First-principles data

HSE06 run on Fe₄Ga₄SiGe (space group C2/m) (remark: not the ground state) finished: computed bandgap = 0.00 eV